GB diffusion of H in bcc W (along the Σ5(210)[001] STGB) by r2SCAN meta-GGA (remark: this method missed its lab check) -> [001] diffusion activation energy, migration plus any defect formation 0.21 eV, [1-20] diffusion activation energy, migration plus any defect formation 0.78 eV, change in diffusion activation energy from bulk to boundary (direction of lowest activation energy) 0.00 eV, Qgb,min − Q_bulk + E_seg -1.03 eV
Cl-passivated Ge(001)-(2×1), reaction SiH2Cl2(g) + Cl* → H* + SiHCl3(g) (exchange with a surface group; the two bonds swap partners) at a surface Ge atom, 2.56 nm² cell by r2SCAN+rVV10 -> ΔE_ZPE of the intrinsic activation barrier (adsorbed state → TS) -0.04 eV, ΔZPE of the transition state relative to the separated reactants -0.02 eV, zero-point vibrational energy (ZPVE) correction to the adsorption energy of the reactant before it reacts 0.02 eV, difference in zero-point energy between the separated products and the separated reactants (products minus reactants) -0.01 eV
interstitial Ga near the interface of amorphous Al2O3 on amorphous InGaZn4O7, 1.0 Å into the amorphous InGaZn4O7 from interface 1, bonded to 5 O at charge +3, bonded to 3 O + 1 Zn at charge +1 by r2SCAN meta-GGA (remark: one site in one model; includes a wider rearrangement of the stack; the defect moves or rebonds away from this site; the same calculation in HSE06 missed its lab check) -> U_eff = E(q+1) + E(q−1) − 2E(q) at q = +2 -1.58 eV
HCOOH* → HCOO* + H* on EtCp-precovered Ir(211) (1.6 EtCp/nm²), 1.82 nm² cell by harmonic transition-state theory on r2SCAN+rVV10//rev-vdW-DF2 (remark: the same calculation in rev-vdW-DF2 missed its lab check on clean surfaces' barriers; any barrier to entering the layer is left out) -> decadic logarithm of the reactive sticking coefficient at 300 °C in the absence of blocking by the layer 0.0
vacancy-compensated Sc-doped Pca2₁ Hf0.5Zr0.5O2, Sc on 12.5% of cation sites and vacancies on 3.12% of O sites, clamped to the polar phase's (001) plane at 0% biaxial strain, in its own lowest orientation, one quasi-random Hf14Zr14Sc4O62 cell by DFT (PBEsol) (remark: not checked against measurements) -> smallest pseudocubic lattice constant 5.038 Å, intermediate pseudo-cubic cell parameter 5.076 Å, long-axis lattice parameter of the pseudocubic cell 5.209 Å
dissociation of adsorbed CH2 into adsorbed CH and H on the Si/Ti-terminated Ti5Si3(0001) surface by optB88-vdW//rev-vdW-DF2 (remark: not checked against measurements; the program warned about an electronic state) -> reaction energy E_rxn, non-interacting separate adsorbates -1.02 eV
HI adsorbed on Si-terminated IrSi(011) (axes b < a < c) precovered with 8.9 I per nm², 1.57 nm² cell by rev-vdW-DF2 (remark: this method missed its lab check on clean surfaces) -> adsorption energy (negative values indicate binding) -0.32 eV
amorphous In-Ga-Zn-O (In:Ga:Zn = 10:1:1), O atom (bonded to 2 In, 1 Ga and 1 Zn; to 3 In and 1 Ga without the defect; 3.86 Å from the defect) at interstitial H (charge -1; as a hydroxyl; nearest metals Zn at 2.5 Å, In at 2.6 Å, In at 2.8 Å, In at 2.9 Å and In at 3.3 Å) by r2SCAN meta-GGA (remark: not checked against measurements; a learned potential made the glass; it may ionize in a larger cell; metals trap two of the electrons, and in HSE06 such forms are almost never as stable as charge +1; without the cell's charged background, about 0.2 eV higher per unit of positive charge; with the core hole its sign may differ) -> ΔEB(O 1s, initial state) with respect to the pristine-film O average 0.19 eV, initial-state O 1s core-level shift (CLS) from the same atom's binding energy in the pristine structure -0.03 eV
alpha-Al2O3, native Al interstitial (Al_{i}), net spin 0 μB at charge +3 and 1 μB at charge +2 by DD-r2SCAN (remark: one charge is never the lowest (negative U); from an extrapolated curve; such values missed their lab check) -> structural relaxation energy of the q = +2 state from the atomic positions of the q = +3 state 3.27 eV, S (q = +2, from the q = +3 geometry) 53
beryllium in place of an tantalum atom in amorphous Ru50Ta50, mean over sites by PBEsol on r2SCAN geometries (remark: not checked against measurements; a learned potential made the glass; only 2 sites gave a value) -> substitution energy with bulk Be and bulk Ta as reference states 0.66 eV
gas-phase TS for protolytic formation of Mo(CH3CH2O)F5 from MoF6 and CH3CH2OH with release of HF, singlet path by ωB97X-D3(BJ) -> breaking Mo–F bond length 2.23 Å, MBO of the breaking Mo–F bond 0.48, breaking H–O bond length 1.27 Å, MBO of the breaking H–O bond 0.36, Mo-O distance (forming bond) 2.01 Å, Mayer bond order of the forming Mo-O bond 0.77
monoclinic Ga2O3, Be substituting for Ga (Be_{Ga}), on the Ga site with 4 O neighbours at a mean 1.84 Å, net spin 2 μB at charge +1 and 1 μB at charge 0 by DD-r2SCAN (remark: the same atoms are lower as another defect) -> donor level (+1/0) above Ev 1.31 eV, donor level (+1/0) below Ec 4.23 eV
H interstitial in amorphous In-Sn-Zn-O (In:Sn:Zn = 1:1:1), 150-atom sample no. 2 by r2SCAN + transition-state theory (remark: a learned potential made the glass; the activation energy is too high, to judge by measurements on In-Ga-Zn oxides) -> activation energy Ea for diffusion of the defect with charge +1 between 100 and 400 °C 1.30 eV, lg(D0 / cm² s⁻¹), charge state +1, Arrhenius fit over 100–400 °C -2.6
InGaZnO4 (P2/m), Ga on Zn's site next to Li on Zn's site, Ga and Zn ordered in rows, charge +1, spin 1/2, about C1 symmetry, nucleus: Ga with 4 O at 1.83 to 1.88 Å, 2.65 Å from the atom with the most spin by HSE06 hybrid DFT -> ⁶⁹Ga quadrupolar coupling constant CQ -8.84 MHz, η 0.84, ∫(ρ↑ − ρ↓) dV over the atom's Voronoi cell -0.004 electrons, Ns↑ − Ns↓ in the atom's PAW sphere -0.002 electrons, atomic p spin population ρp (PAW sphere) -0.004 electrons, d-projected spin magnetization within the atom's PAW sphere 0.001 electrons
(10-10) face of beta-Si3N4 carrying 4.5 NH2 sites and 4.5 NH sites per nm², band of the rock of NH2 bonded to Si (the lower in wavenumber of 2 such; 2 modes per cell) at the reacting site after the step N-H* + HfCl4 → N-HfCl3* + HCl, 1.3 nm² cell by r2SCAN+rVV10 (remark: such values missed their lab check in r2SCAN+rVV10; the product may have lower forms; less sure, as it couples to atoms that were held) -> harmonic vibrational frequency (intensity-weighted average) 872 1/cm
H2O2 oxidation of the Si-Si bond in SiH3-SiH3, a cluster model of silicon, in water, 6 further explicit waters, etchant at 1 mol/L, multistep oxidation by r2SCAN-D4/SMD//B3LYP-D4 (remark: this method missed its lab check) -> Gibbs free energy barrier at 25 °C (largest rise from the reactants or any preceding minimum) 86.7 kJ/mol, log₁₀(k_TST/s⁻¹) per bond (25 °C, [etchant] = 1 M) -2.4
zincblende AlN with 4.17% of the cations replaced by Si and 4.17% of the anions by C, stress-free, one quasi-random Al46Si2C2N46 cell by DFT (PBEsol) (remark: not checked against measurements) -> relative energy with respect to the wurtzite phase 43.5 meV per formula unit
the reaction Rh(CH2CHCH2)3* → Rh(CH2CHCH2)2(CH2CHCH)* + H* on Rh(111) precovered with 1.9 CH2CHCH2 per nm², 1.57 nm² cell by r2SCAN+rVV10//rev-vdW-DF2 (remark: the same calculation in rev-vdW-DF2 missed its lab check on clean surfaces' barriers; the barrier may be far too high, as the path may not begin at the reactant's lowest pose; any barrier to entering the layer is left out; the slab's lower magnetic state isn't used) -> transition-state energy referenced to the vapor-phase reactant -0.85 eV
amorphous Al2O3 capacitor with TiN(001) electrodes, Al atom (bonded to 1 N at 1.81 Å and 3 O at 1.81 to 1.84 Å; bonded to the added N; 3.6 Å into the amorphous Al2O3 from the electrode's outer plane) at N on O's site (2.1 Å into the amorphous Al2O3 from the electrode's outer plane) in a stack by PBEsol ΔSCF on r2SCAN geometries (remark: atoms' shifts narrowly missed their lab check; one small model of the interface; the stack has a lower, rebuilt form; the frozen core made Al's shifts 12% off in test molecules) -> Al 2p core-level shift relative to the same atom in the defect-free structure -0.93 eV, initial-state component of the Al 2p CLS vs. the same atom in the defect-free cell -0.80 eV, core-hole screening contribution to the Al 2p shift with respect to the same atom in the absence of the defect -0.13 eV
Si0.5Ge0.5(100)-(2×1), with one H on each dimer atom, etch step (*Si)Ge(OH)3 + H2O(g) + H2O(g) → *SiH + Ge(OH)4(g) + H2O(g) (H2O breaking the last Ge-Si back bond, with a second H2O as the proton's relay; once the site has reacted with 2 H2O), at the Ge that starts bonded to O at 1.78, O at 1.79, O at 1.80 and Si at 2.39 Å, whose 2.39 Å bond breaks, 1.22 nm² cell by HSE06-D3(BJ)//r2SCAN+rVV10 (remark: not checked against measurements; one random arrangement of the alloy) -> co-adsorption energy of the two reactant molecules (negative if bound) -1.04 eV
MgZnO2 (Pmc21) with Nb on 3.12% of the Mg sites (6.6×10²⁰ cm⁻³), ordered alloy, periodic array of neutral dopants, at the undoped r2SCAN lattice, no spin-orbit coupling by TASK on r2SCAN geometries (remark: the same calculation in HSE06 missed its lab check) -> Fermi level position with respect to the valence band edge (EF − Ev) 4.384 eV, doping-induced increase in optical bandgap 0.611 eV, electron Drude effective mass 0.463 mₑ, unscreened plasma frequency 1.40 eV
the gas-phase silylation VCl4 + SiHCl3 → V(SiCl3)Cl3 + HCl by PBE0-D3(BJ)//ωB97X-D3(BJ) (remark: not checked against measurements; spin-contaminated) -> activation enthalpy at 298 K relative to the separated reactants on the doublet surface 157.1 kJ/mol
threefold-coordinated As with a dangling bond, bonded to one As, one Ga and one In, near the interface of Al2O3 on the As-terminated In0.5Ga0.5As(001) surface, 1.4 Å into the In0.5Ga0.5As from interface 2, the lower As-terminated (001) face of In0.5Ga0.5As against Al2O3, total charge 0, reaction: among the atoms of As-Cl + H2O, a step that breaks As-Cl, Al-O, Al-O and O-H and forms As-O, O-H, O-Al, Al-Cl and Al-O by r2SCAN+rVV10 (remark: one path at one site in one model; an end point may not be fully relaxed; not checked against measurements) -> energy of the reaction end point, taking the isolated charge-neutral passivated site plus H2O(g) as zero 0.45 eV
extra cobalt atom in amorphous SiOₓ where x = 1.5, mean over cells' lowest sites by r2SCAN meta-GGA (remark: not checked against measurements; the glass is a bond-switching model) -> donor level (+1/0) above Ev 1.07 eV, acceptor level (0/-1) above Ev 1.92 eV